Computed values

1. Sn4PtS5Se5 [Cm], sheet, 1 layer: rev-vdW-DF2 hole eff. mass (directional harmonic avg.) 0.469 m₀
2. BaPbCa2SbBiS [I4mm, #107]: rSCAN hole eff. mass (directional harmonic avg.) 0.305 m₀
3. Bi2CaO6 [P-31m, #162]: AM05 hole eff. mass (directional harmonic avg.) 3.640 m₀
4. CaSr3S4 [P4/mmm, #123]: vdW-DF2 hole eff. mass (directional harmonic avg.) 0.540 m₀
5. MgCa4SrO6 [C2/m, #12]: vdW-DF-cx hole eff. mass (directional harmonic avg.) 0.846 m₀
6. SnSSe [P63mc, #186]: LAK hole eff. mass (directional harmonic avg.) 0.906 m₀
7. TiZr2Al4O12 [R-3, #148]: r²SCAN hole eff. mass (directional harmonic avg.) 1.121 m₀, mixing energy relative to Al4Ti3O12 and Al4Zr3O12 in the R-3 structure 35.34 meV per atom
8. Sn3Cl8 [P21/c, #14]: r²SCAN+rVV10 hole eff. mass (directional harmonic avg.) 1.249 m₀
9. Pt4Ag2SeS5 [Cm]: HSE06 hole eff. mass (directional harmonic avg.) 0.778 m₀, mixing energy relative to Pt2AgSe3 and Pt2AgS3 in the P-3m1 structure 3.432 meV per atom
10. ZrSnO3 [P4mm, #99]: LDA hole eff. mass (directional harmonic avg.) 0.508 m₀
11. HgMg3Te2Se2 [Cmm2, #35]: PBEsol+D3 (remark: doubtful) hole eff. mass (directional harmonic avg.) 0.286 m₀
12. BiBa3AsS8 [P3m1, #156]: r²SCAN hole eff. mass (directional harmonic avg.) 0.887 m₀